DFT results

OH-covered monoclinic HfO2(-111) (2.3 terminal OH nm⁻², 2.3 bridging OH nm⁻²), band of the O-H stretch of OH bonded to Hf (one mode per cell) at the reacting site after the step (O)2HfCl2* + H2O → (O)2HfCl(OH)* + HCl (earlier: HfCl4 binds at O-H and loses Cl as HCl, then the grafted group loses Cl as HCl to another O-H), 1.3 nm² cell by DFT (PBEsol) (remark: such values missed their lab check in r2SCAN+rVV10; the product may have lower forms) => harmonic wavenumber 3703 cm^-1